Computed values

Within HISS, an O vacancy near the interface of monoclinic HfO2(001) on amorphous SiO2 (0.8 Å into the monoclinic HfO2 from interface 2, total charge +2, reaction: H in the O vacancy + H on a nearby anion → the vacancy + H2) (remark: one path at one site in one model; not checked against measurements) is found to have an Ea,fwd of 1.40 eV, a reverse barrier of 0.09 eV and a reaction energy of 1.31 eV.

The recoil ejection of Mo from the surface of initially bare Mo(110), then modified (added H: 1.2 per nm²) (kick along the outward normal to the Mo atom, which has 10 Mo-Mo and 1 Mo-H bonds to the surface and lies 1.11 Å below the highest atom, 0.84 nm² cell at 0 K, one trajectory after a recoil of 7.981 eV) was studied in r2SCAN molecular dynamics, where its ΔPE at 137.19 fs equals 6.84 eV, its ΔPE at 174.59 fs equals 6.99 eV and its ΔPE at 220.79 fs equals 7.24 eV.

A hydroxyl's O at an O vacancy holding two H (charge +2) in amorphous phase of In-Ga-Zn-O with 2:3:1 cation stoichiometry was studied in HSE06 ΔSCF on r2SCAN geometries (remark: a learned potential made the glass; without the cell's charged background, about 0.2 eV higher per unit of positive charge; some sites include a lasting rearrangement of the glass), where its O 1s ⟨ΔEb⟩ over 8 sites (zero at the mean O binding energy of the film without defects) equals 1.56 eV, its lowest O 1s core-level shift among 8 sites, relative to the mean O 1s binding energy of the defect-free film equals 1.33 eV and its Eb(O 1s, highest of 8 sites) − Eb(O 1s, defect-free film mean) equals 2.42 eV.

Within r2SCAN+rVV10, one W adatom at the A step of Hf(0001), the step with a square microfacet (remark: this method missed its lab check on metal adatoms; the adatom is metastable, as it's lower once it enters or rearranges the surface; the program warned about an electronic state; the slab's magnetism may be an artefact) is found to have a step-foot adsorption energy, E_ads = E(slab+atom) − E(slab) − E(atom) of -6.693 eV.

Within PBEsol, the Al-vacancy pair (AlZn–VZn) in zinc-blende ZnS (in the energetically most favorable arrangement on its migration route) (remark: not checked against measurements) is found to have a lowest principal value of the elastic dipole tensor for q = -1, EF = E_VBM (positive = expansive) of -5.4 eV, an intermediate principal double-force moment of the defect (elastic dipole, positive = expansive), charge -1, Fermi level at the top of the valence band of -5.3 eV and a largest elastic dipole eigenvalue at charge -1, Fermi energy at the valence-band maximum (positive if the lattice expands) of -4.9 eV.

gaseous Mo(NCMe)2 (name: bis(acetonitrile)molybdenum) was studied in G0W0@ωB97X-D3(BJ)//ωB97X-D3(BJ) (remark: not checked against measurements), where its binding energy of the occupied level numbered 1 from the HOMO, degenerate sets counted once equals 7.7 eV, its binding energy of the occupied level numbered 2 from the HOMO, degenerate sets counted once equals 7.9 eV, its binding energy of the occupied level numbered 3 from the HOMO, degenerate sets counted once equals 8.0 eV, its binding energy of the occupied level numbered 4 from the HOMO, degenerate sets counted once equals 8.2 eV, its binding energy of the occupied level numbered 5 from the HOMO, degenerate sets counted once equals 8.3 eV and its binding energy of the occupied level numbered 6 from the HOMO, degenerate sets counted once equals 8.7 eV.

Within LAK ΔSCF on r2SCAN geometries, an O atom (neighbours Ga at 1.86 Å (which has 4 O), Ga at 1.86 Å (4 O), Ga at 1.90 Å (4 O)) in amorphous Ga-Zn mixed oxide with a molar Ga-to-Zn ratio of 5:1 (non-defective cell, melt-quench realization 7) (remark: not checked against measurements; a learned potential made the glass) is found to have an O 1s chemical shift in binding energy, referenced to the average of all O sites in the defect-free film of 0.20 eV.

Within PBE0-D3(BJ)//ωB97X-D3(BJ), the SiH3Br···AlH2Br product complex formed by gas-phase ligand exchange between SiH2Br2 and AlH3 (in the singlet electronic state) (remark: not checked against measurements) is found to have a ΔH_298 with respect to the isolated reactants of -114.5 kJ/mol.

The Mo-Mo pair (Mo on Cu's site) in Cu (Fm-3m) (108-site supercell) was studied in PBEsol on rescaled r2SCAN geometries (remark: the same calculation in r2SCAN missed its lab check on indium's pairs in Cu and Ag; the interaction reaches far, so further shells and periodic images may matter), where its E_bind for the most energetically favourable geometry found (positive if bound) equals 1.091 eV.

The etch step (*O)2SiF2 + HCl(g) + NH3(g) → (*O)SiClF2 + *OH + NH3(g) (HCl breaking the Si-O back bond, with NH3 as the proton's relay; once the site has reacted with 1 HF) on (101)-oriented α-cristobalite SiO2 with 4.9 single surface silanol groups per square nanometer (simulation cell of 1.63 nm²) was studied in transition-state theory on RPBE//r2SCAN+rVV10 (remark: r2SCAN+rVV10 missed its lab check on barriers; a higher saddle may lie on the way; a proton is already shared or passed in the adsorbed state; the products lie above the transition state; the saddle covers only a later part of the step), where its log10 of the rate constant in s⁻¹ for reaction from the adsorbed state at 25 °C equals -9.9, its log10 of the rate constant in s⁻¹ for reaction from the adsorbed state at 250 °C equals -0.2 and its log10 of the rate constant in s⁻¹ for reaction from the adsorbed state at 600 °C equals 4.9.

the reaction Ru(acac)3* → Ru(CH3C(O)CHC(CH2)O)(acac)2* + H* on Ru(10-15) precovered with 5.9 Al per nm² (1.69 nm² cell, acac: acetylacetonate) was studied in rev-vdW-DF2, where its C-H bond length in the transition state (breaking bond) equals 1.49 Å, its modulus of the imaginary harmonic frequency of the transition structure on a rigid slab equals 948 cm⁻¹ and its q_ads(TS), net Bader charge equals -1.76 e.

Ga-site Hg (HgGa) in zinc-blende gallium(III) phosphide (charge 0, spin 1/2, about Cs symmetry, nucleus: P with 4 Ga at 2.36 Å, 7.84 Å from the atom with the most spin, mean of 2 alike) was studied in HSE06 (remark: probably depends on the cell's size; sensitive to the k-mesh), where its atomic spin population (Voronoi partitioning) equals 0.022 electrons, its site-projected net spin of s character (PAW sphere) equals 0.001 electrons and its l = 1 component of the spin population in the atom's PAW sphere equals 0.014 electrons.

Within rev-vdW-DF2, the reaction Al(CH3)2Cl* → Al(CH3)2* + Cl* on Al-terminated θ-CuAl2(001) precovered with 2.2 Me-amd per nm² (1.83 nm² cell, Me-amd: N,N'-dimethylacetamidinate) (remark: this method missed its lab check on clean surfaces' barriers; the layer rearranges into a lower form than its reference; the layer has a lower arrangement that the search missed; counts from the reactant's rearranged layer; the top may be too high, as its layer is in a higher form than the reactant's) is found to have an energy barrier for the surface reaction from the adsorbed initial state of 0.43 eV.

Within r2SCAN ΔSCF on HSE06 geometries, an O atom (bonded to 1 H at 0.97 Å and 2 Hf at 2.09 to 2.22 Å; bonded to the added H; 6.0 Å into the amorphous HfO2 from the interface) at an O vacancy with added 2 H (charge +4; 5.3 Å into the amorphous HfO2 from the interface) in a stack of a-HfO2/a-InGaZnO4 stack (remark: atoms' shifts narrowly missed their lab check; one small model of the interface; includes a wider rearrangement of the stack; the passivant doesn't stay bonded at the defect) is found to have an O 1s core-level shift relative to the same atom in the defect-free structure of 2.31 eV.

the reaction SiH2(CH3)2* → SiH(CH3)2* + H* on W(110) was studied in harmonic transition-state theory on rev-vdW-DF2 (remark: this method missed its lab check on barriers; it probably has a faster way to split), where its decadic logarithm of the forward rate coefficient in s⁻¹ at 200 °C equals 12.7, its decadic logarithm of the forward rate coefficient in s⁻¹ at 300 °C equals 12.7, its decadic logarithm of the forward rate coefficient in s⁻¹ at 400 °C equals 12.7, its log10 of the reverse rate constant in s⁻¹ at 300 °C, per site at unit coverages equals 10.7 and its log10 of the probability of reaction per surface impingement from the gas at 300 °C equals 0.0.

Within r2SCAN+rVV10 + transition-state theory with a kT/h prefactor, an O-vacancy defect close to the Al2O3-on-InP(001) interface (InP termination: In) (0.1 Å into the amorphous Al2O3 from interface 1, the upper cation-terminated (001) face of InP against Al2O3, total charge 0, reaction: the O vacancy + H2 → 2 H on its cations) (remark: one path at one site in one model; the products have a lower arrangement; not checked against measurements) is found to have a log10 of the ZPE-corrected reverse rate constant in s⁻¹ at 125 °C of 0.9 and a log10 of the ZPE-corrected reverse rate constant in s⁻¹ at 400 °C of 6.0.

Within BEEF-vdW on rev-vdW-DF2 geometries, an ordered monolayer of the carboxylic acid C13H10O2 (R-COOH → RCOO* + ½ H2, R = biphenyl-4-yl) on bare Ta(110) surface (surface density 5.21 molecules per nm², 2 in each cell) (remark: not checked against measurements) is found to have a work function of the surface without the monolayer of 5.01 eV.

Within TASK on r2SCAN+rVV10 geometries, a tetragonal KNbO3(001) film (space group P4mm) between two short-circuited SrO-terminated SrMoO3(001) electrodes (17 cation planes thick, ending in NbO2, cubic perovskite SrMoO3 strained to fit the film, started as one domain, polarity named as it started) (remark: the same calculation in HSE06 missed its lab check; the film split into two opposed domains, so its polarization and field are only means; sensitive to the k-mesh; carriers spilled into the film in r2SCAN+rVV10, so barriers and fields reflect a pinned band edge, not the interface; rough, as the potential in the film isn't linear) is found to have an n-type SBH (polarization away from the interface) of -0.36 eV, an n-type SBH (polarization into the interface) of -0.35 eV, a hole barrier Φh at the interface with negative bound polarization charge of 2.78 eV and a hole injection barrier at the electrode to which the polarization points of 2.76 eV.

Within HSE06 on r2SCAN geometries, an O atom (bonded to 3 In and 1 Zn; 4.00 Å from the defect) at an O vacancy with one H 2.2 Å away (charge -1; as H on metal; the missing O was bonded to 1 Ga and 2 Zn; the metals nearest to the vacant site are In at 1.6 Å, In at 1.8 Å, Ga at 2.5 Å, Zn at 2.6 Å and Zn at 3.2 Å) in amorphous phase of In-Ga-Zn-O with 2:1:3 cation stoichiometry (remark: such values missed their lab check; a learned potential made the glass; the structure isn't a minimum in HSE06; metals trap two of the electrons, and in HSE06 such forms are almost never as stable as charge +1; includes a lasting rearrangement of the glass) is found to have a nuclear quadrupole coupling constant C_Q of ¹⁷O of 4.18 MHz.

Within ωB97M-V//ωB97X-D3(BJ), the gas-phase dissociative electron attachment e⁻ + GaH2(hmds) → GaH(hmds)⁻ + H (hmds: bis(trimethylsilyl)amido) (remark: not checked against measurements) is found to have an Eth (thermochemical, 0 K) of 1.64 eV.

Within LAK on r2SCAN geometries, an O atom (bonded to 3 Zn; to 1 In and 3 Zn without the defect; 2.92 Å from the defect) at interstitial H (charge -1; as H on metal; nearest metals Zn at 1.6 Å, In at 1.9 Å, Ga at 2.5 Å, Ga at 3.0 Å and Ga at 3.4 Å) in amorphous In-Ga-Zn oxide (In:Ga:Zn = 1:1:2) (remark: such values missed their lab check; a learned potential made the glass; usually not the lowest form at this charge; includes a lasting rearrangement of the glass) is found to have a nuclear quadrupole coupling constant C_Q of ¹⁷O of 2.26 MHz.

The O-Sc pair (OC–ScSi) in 4H-silicon carbide (4H polytype, charge +1, on the C site with 4 Si at 1.88 to 1.90 Å and the Si site with 4 C at 1.88 to 1.89 Å, atom: C with 3 Si at 1.83 Å and 1 Sc at 2.09 Å, 2.1 Å from the defect) was studied in PBEsol ΔSCF on r2SCAN geometries (remark: such values missed their lab check), where its ΔEB(C 1s) relative to the same site in the perfect lattice equals -0.55 eV and its C 1s core-level shift with respect to the site-averaged pristine bulk value equals -0.57 eV.

Within one-shot HSE06 on r2SCAN+rVV10 orbitals and geometries, a free-standing (101) film of 6 cation layers cut from tetragonal (P42/nmc) ZrO2 (indexed on a 3.6 × 3.6 × 5.2 Å cell, bare, doped with 1 Nb for Zr and 1 N for O per 45 Å² cell, dopants in the second cation layer) (remark: not checked against measurements; the k-mesh can miss a band edge) is found to have an ionization energy (IE) on the side nearer the dopant atoms of 7.77 eV, an ionization potential on the side away from the dopants of 7.78 eV, an electron affinity χ on the dopant side of 2.97 eV, an EA (far face) of 2.98 eV and a computed electronic band gap (counting any surface states) of 4.8 eV.

Within HSE06 ΔSCF on r2SCAN+rVV10 geometries, a Cr atom (bonded to 6 C) of intact adsorbed Cr(CO)6 on hydroxylated monoclinic HfO2(-111), with 2.3 terminal OH and 2.3 bridging OH per nm² (coverage 0.76 per nm²) (remark: its lab check passed, but had no case like this; its calibration, in a metal, may not carry over; a bond of the surface opens; less sure for a transition metal in a compound) is found to have a Cr 2p3/2 binding energy (referenced to the vacuum level of the adsorbate-free surface, calibrated to one measured line) of 580.05 eV.

Within r2SCAN+rVV10//rev-vdW-DF2, the reaction Rh(cyclo[CH2CH2CHCHCH2CHCHCH])(acac)* → Rh(acac)* + cyclo[CH2CH2CHCHCH2CHCHCH]* on Rh(100) (acac: acetylacetonate) (remark: the same calculation in rev-vdW-DF2 missed its lab check; only an estimate, as no saddle converged) is found to have an energy barrier for the surface reaction from the adsorbed initial state of 1.28 eV.

Within RPBE//r2SCAN+rVV10, the etch reaction CaF2(s) + H(Me2amd)(g) → CaF(Me2amd)(g) + HF(g) (Me2amd = N,N'-dimethylacetamidinate) of solid CaF2 (Fm-3m) (remark: only r2SCAN+rVV10 has a lab check's verdict) is found to have an overall energy of reaction per atom etched of 3.57 eV.

Within r2SCAN, an O atom (bonded to 1 Ga and 3 Zn; 2.87 Å from the defect) at interstitial H (charge -1; as a hydroxyl; nearest metals Ga at 2.4 Å, Zn at 2.5 Å, In at 2.6 Å, Zn at 2.8 Å and Zn at 2.8 Å) in amorphous phase of In-Ga-Zn-O with 1:3:2 cation stoichiometry (remark: such values missed their lab check; a learned potential made the glass; metals trap two of the electrons, and in HSE06 such forms are almost never as stable as charge +1) is found to have a nuclear quadrupole coupling constant C_Q of ¹⁷O of 2.30 MHz and a ηQ of 0.78.

Within ωB97M-V/SMD//B3LYP-D4, the second transition state in the aqueous oxidation of the Si-Si bond of SiHF-Si on an edge of a ten-atom cage cut from silicon and capped with H, as on a (100) face (a cluster model of silicon) by H2O2 with F⁻ (3 further explicit waters, etchant at 1 mol/L, its parts already together, multistep oxidation; at this point: 2 H transfers) is found to have a bond order (Wiberg) of the Si–Si linkage to the departing fragment of 0.92, an IAO net charge q(Si) of the central atom of 0.80 e and an IAO atomic charge on the departing Si atom of -0.01 e.

the reaction SiH2I2* → SiH2I* + I* on Si-terminated CoSi2(111) precovered with 4.0 (Cp) per nm² (in-plane cell area 1.49 nm²) was studied in harmonic transition-state theory on optB88-vdW//rev-vdW-DF2 (remark: the same calculation in rev-vdW-DF2 missed its lab check on clean surfaces' barriers; the layer has a lower arrangement that the search missed; a lower path may have been missed; no saddle, and the path may rise further), where its decadic logarithm of the forward rate coefficient in s⁻¹ at 200 °C equals -1.8, its decadic logarithm of the forward rate coefficient in s⁻¹ at 300 °C equals 0.8, its decadic logarithm of the forward rate coefficient in s⁻¹ at 400 °C equals 2.6 and its common logarithm of the reaction probability per surface collision from the gas phase at 300 °C, layer blocking not included equals -9.9.

Within ωB97X-D3(BJ), the gas-phase ligand exchange AlHF2 + BH3 → AlH2F + BH2F is found to have an Al-H bond length in the first product (bond formed by the reaction) of 1.58 Å, a Mayer bond order (MBO) of the newly formed Al–H bond in the first product of 0.96, a q_Hirshfeld(Al) in product 1 of 0.61 e, a new B–F bond length in the second product of 1.32 Å, a Mayer bond order (MBO) of the newly formed B–F bond in the second product of 1.21 and a charge on the boron centre in the second product by Hirshfeld partitioning of 0.26 e.

The reaction La-O + H2O → La-OH + H-O of one molecule with one La-O bond in amorphous La2O3 (at one 2.34 Å bond picked as typical, with the attacked La bonded to 7 O, and the leaving O to 4 La at angles of 96°, 102° and 102° to the bond) was studied in r2SCAN+rVV10 (remark: a learned potential made the glass; other bonds change too), where its zero-point contribution to the precursor-state energy (referenced to the gas-phase molecule and pristine glass) equals 0.09 eV.

Within PBE0-D3(BJ)/SMD//B3LYP-D4 with no outer waters and a literature proton hydration energy, the aqueous-phase process [Cr(C2H8NO)(OH)(H2O)4]³⁺ → [Cr(C2H6NO)(H2O)4]²⁺ + H2O + H⁺ (ligand, in any protonation state: ethanolamine) (remark: the same calculation in ωB97M-V/SMD missed its lab check; the method's mean absolute error on like measurements is 4.1 log units) is found to have a negative base-10 logarithm of the acid dissociation constant at 25 °C of -2.0.